Calculated properties

## 10H-SiC in P3m1
r2SCAN meta-GGA results
remark: signs depend on the cell's orientation
second-order nonlinear coefficient d<sub>33</sub>: 9.81 pm/V
second-order nonlinear coefficient d<sub>31</sub>: -5.76 pm/V
second-order nonlinear coefficient d<sub>22</sub>: 0.00 pm/V